DFT results

Formula, Symmetry, System, Theory, Remark, Surface formation energy [J m-2]
trigonal VCo₂NiSi₅ (vanadium cobalt nickel silicide), #156, "(112̄0)-oriented surface, 3.8 Å slab", DFT-HSE06, doubtful: it includes the strain energy of another functional's geometry, 2.1
cubic intermetallic MnRuCoGa, #216, "(110)-oriented surface, 4.1 Å slab", HISS, doubtful: it includes the strain energy of another functional's geometry, 1.1
ThCl4, I41/a, "(100) surface, 12.9 Å film", DFT-PBEsol, -, 0.1
BeCd3Te4, I-42m, "(100) surface, 9.4 Å film", DFT-r2SCAN, -, 0.7
tetragonal intermetallic Hf₄Ru₃Ir, #139, "(100)-oriented surface, 6.8 Å slab", DFT-r2SCAN, -, 2.3
trigonal CsSrBiBr₆ (cesium strontium bismuth bromide), #149, "(112̄0)-oriented surface, 7.6 Å slab", DFT-PBEsol, -, 0.1
trigonal intermetallic Fe₂Co₂PtNi, #164, "(101̄0)-oriented surface, 14.0 Å slab", r2SCAN+rVV10, doubtful: it includes the strain energy of another functional's geometry, 2.7
hexagonal MnRhAs (manganese rhodium arsenide), #186, "(112̄0)-oriented surface, 4.0 Å slab", DFT-r2SCAN, doubtful: it includes the strain energy of another functional's geometry, 1.2
TiV5, Cmmm, "(100) surface, 6.5 Å film", optB88-vdW, doubtful: it includes the strain energy of another functional's geometry, 2.5
AlSiP3, Pnma, "(100) surface, 11.7 Å film", DFT-PBEsol, "doubtful: the cells may differ in a second way, such as a distortion that only some of them made, so their differences needn't come from the stated change", 0.9
W3Te4, R-3, "(10-11) surface, 14.1 Å film", r2SCAN+rVV10, doubtful: it includes the strain energy of another functional's geometry, 0.4
orthorhombic MnCoAlB₂ (manganese cobalt aluminum boride), #38, "(010)-oriented surface, 5.8 Å slab", SevenNet-l3i5 (machine-learned potential), -, 2.7
RhNiCu2, I-4m2, "(100) surface, 3.6 Å film", DFT-r2SCAN, doubtful, 2.0
tetragonal Ti₂CuH₂ (titanium copper hydride), #139, "(100)-oriented surface, 6.2 Å slab", HSEsol, doubtful: it includes the strain energy of another functional's geometry, 2.0
SrHfB2C2, P-3m1, "(11-20) surface, 7.4 Å film", DFT-r2SCAN, -, 1.0
cubic intermetallic NbCoCuIn, #216, "(110)-oriented surface, 4.3 Å slab", r2SCAN+rVV10, -, 2.0
orthorhombic SrMg₂O₃ (strontium magnesium oxide), #71, "(100)-oriented surface, 6.7 Å slab", HISS+SOC, doubtful: it includes the strain energy of another functional's geometry, 1.4
Ag7Al, I4/mmm, "(100) surface, 4.0 Å film", r2SCAN+SOC, doubtful: it includes the strain energy of another functional's geometry, 1.1
rhombohedral intermetallic La₂Y₃, #166, "(0001)-oriented surface, 14.5 Å slab", DFT-r2SCAN, -, 1.1
CsZnInP2, C2/m, "(010) surface, 6.2 Å film", DFT (LDA), doubtful: it includes the strain energy of another functional's geometry, 0.6
monoclinic YCuSTe, #14, "(010)-oriented surface, 11.0 Å slab", DFT-r2SCAN, -, 0.8
tetragonal Nb₂Si (niobium silicide), #140, "(100)-oriented surface, 6.1 Å slab", DFT-HSE06, doubtful: it includes the strain energy of another functional's geometry, 3.3
monoclinic intermetallic Y₂Cu₂Ga, #15, "(010)-oriented surface, 5.4 Å slab", r2SCAN+SOC, doubtful: it includes the strain energy of another functional's geometry, 1.3
tetragonal Sr₂Zn₃As₂O₂, #139, "(100)-oriented surface, 8.1 Å slab", DFT-HSE06, -, 0.9
orthorhombic SiGeO₄, #65, "(010)-oriented surface, 12.3 Å slab", rigid-ion Morse (force field), -, 1.9
tetragonal intermetallic LaIn₆, #125, "(101)-oriented surface, 7.8 Å slab", MACE-MPA-0 (machine-learned potential), -, 0.5
orthorhombic Zr₃S (zirconium sulfide), #63, "(010)-oriented surface, 5.0 Å slab", r2SCAN+SOC, doubtful: it includes the strain energy of another functional's geometry, 1.8
CsMnVCl6, P312, "(11-20) surface, 6.3 Å film", WC, doubtful: it includes the strain energy of another functional's geometry, 0.2
tetragonal intermetallic WRhPt, #107, "(110)-oriented surface, 3.9 Å slab", vdW-DF2, doubtful: it includes the strain energy of another functional's geometry, 1.8
monoclinic intermetallic Nb₂W₈Mo, #12, "(001)-oriented surface, 13.7 Å slab", rev-vdW-DF2, doubtful: it includes the strain energy of another functional's geometry, 3.9
tetragonal intermetallic NbPdZn₂, #123, "(110)-oriented surface, 8.1 Å slab", PET-MAD-S 1.6 (machine-learned potential), -, 1.7
Cd2HgSSe2, Cmc21, "(010) surface, 3.7 Å film", SevenNet-l3i5 (machine-learned potential), -, 0.2